Computed values

compound, space group, system, functional, remark, result
W(110) with adsorbed AlH2Br, -, -, detailed balance with unit sticking on optB88-vdW//rev-vdW-DF2, "the same calculation in rev-vdW-DF2 missed its lab check on binding energies; some starts fell apart, so it may be short-lived", log10 of the desorption rate constant in s⁻¹ (200 °C) -17.5; log10 of the desorption rate constant in s⁻¹ (300 °C) -11.5; log10 of the desorption rate constant in s⁻¹ (400 °C) -7.4
amorphous indium gallium oxide (In:Ga = 3:1 in atomic ratio) with interstitial chlorine, -, "at a site where it rests at charge -1 as a chloride ion, with Cl bonded to In at 2.58 Å, In at 2.63 Å, In at 2.69 Å, In at 2.95 Å, Fermi level at the conduction band minimum, against ½Cl2", HISS, a learned potential made the glass; not checked against measurements; one site in one model; includes a lasting rearrangement of the glass, formation energy (charge -1) -0.67 eV
C15 HfNi2, Fd-3m, r2SCAN structure, HSE06 + Boltzmann transport with a constant mean free path, the same calculation in r2SCAN missed its lab check; the mean Hall coefficient's sign depends on the scattering that is assumed, ordinary weak-field Hall coefficient at 295 K (negative if electron-like) 3.79 ×10⁻¹⁰ m³/C
a-InZnO (In:Zn = 1:3), -, "O atom (neighbours Zn at 1.97 Å (which has 4 O), Zn at 2.01 Å (4 O), Zn at 2.01 Å (4 O), Zn at 2.07 Å (4 O); 2.76 Å from the defect) at interstitial H (charge -1; as H on metal; nearest metals Zn at 1.6 Å, Zn at 1.9 Å, In at 2.7 Å, Zn at 2.9 Å and Zn at 2.9 Å)", HSE06 on r2SCAN geometries, such values missed their lab check; a learned potential made the glass; usually not the lowest form at this charge; includes a lasting rearrangement of the glass, quadrupole coupling C_Q of ¹⁷O 4.70 MHz; field-gradient asymmetry η 0.08
Rh adatom on free-standing 1L 1H-MoSe2 with a MoSe6 nanopore (one Mo and all six Se bonded to it absent), -, at its landing site, r2SCAN+rVV10, this method missed its lab check, distance from the sheet's mid-plane 0.20 Å
Al3Ni2Y, P6/mmm, relaxed using the r2SCAN functional, DFT (PBEsol), -, mean Fermi velocity 5.38 ×10⁵ m/s
reaction [CH3][N]1[Si]2[N]([CH3])[C]12[CH3]* → cyclo[C(CH3)N(CH3)SiN(CH3)]* on Ru(10-11), -, -, harmonic transition-state theory on optB88-vdW//rev-vdW-DF2, "the same calculation in rev-vdW-DF2 missed its lab check on barriers; a bond is so stretched that an adsorbate may be little more than its pieces; the barrier may be far too high, as the path may not begin at the reactant's lowest pose; further bonds break past the saddle", log10 of the forward rate constant in s⁻¹ (200 °C) 7.4; log10 of the forward rate constant in s⁻¹ (300 °C) 8.5; log10 of the forward rate constant in s⁻¹ (400 °C) 9.3
an interstitial N2 molecule in amorphous In-Ga-Zn oxide (In:Ga:Zn = 4:1:1), -, "at a site beside a void where it rests at charge 0 as an N2 molecule, with N bonded to no metal, and N bonded to no metal, Fermi level at the conduction band minimum, against N2 gas", hybrid DFT (HSE06), a learned potential made the glass; not checked against measurements; without dispersion; one site in one model, formation energy (charge 0) 1.47 eV
the reaction CH3CCCCH2* → CH2CCCCH2* + H* on Co/Si-terminated CoSi2(110), -, -, harmonic transition-state theory on rev-vdW-DF2, this method missed its lab check on barriers, "log10 of the forward rate constant in s⁻¹ (200 °C) 6.2; log10 of the forward rate constant in s⁻¹ (300 °C) 7.3; log10 of the forward rate constant in s⁻¹ (400 °C) 8.1; log10 of the backward rate constant in s⁻¹ (300 °C, per site at unit coverages) 10.0"
amorphous InGaZnO4 (cooled at 3 K/ps), -, "Zn atom (bonded to 4 O; to 5 O without the defect; 3.33 Å from the defect) at an O vacancy holding two H (charge +2; as one H on metal and a hydroxyl; the missing O was bonded to 1 In, 1 Ga and 2 Zn; nearest metals Ga at 1.9 Å, Zn at 2.1 Å, Zn at 2.5 Å, In at 2.6 Å and Ga at 3.5 Å)", DFT (r2SCAN), "not checked against measurements; a learned potential made the glass; includes a lasting rearrangement of the glass; without the cell's charged background, about 0.2 eV higher per unit of positive charge; with the core hole its sign may differ", initial-state Zn 1s binding-energy shift (relative to its element's mean in the defect-free film) 0.20 eV; initial-state Zn 1s binding-energy shift (relative to the same atom without the defect) 0.62 eV
isolated Ba⁰–Hf⁰ atom pair, -, "lowest electronic state found, relative to the separated-atom limit", scalar-relativistic CCSD(T), not checked against measurements, interaction energy (0.4 Å apart) 8525.6 eV; interaction energy (0.7 Å apart) 1314.3 eV; interaction energy (0.8 Å apart) 780.9 eV; interaction energy (0.9 Å apart) 486.1 eV; interaction energy (1 Å apart) 312.6 eV
AlHI2(ads) → AlI2(ads) + H(ads) on NiAl(110) with mixed Al/Ni termination, -, -, optB88-vdW//rev-vdW-DF2, the same calculation in rev-vdW-DF2 missed its lab check, activation barrier from the adsorbed reactant 0.09 eV; energy of the transition state relative to the gas-phase reactant -2.03 eV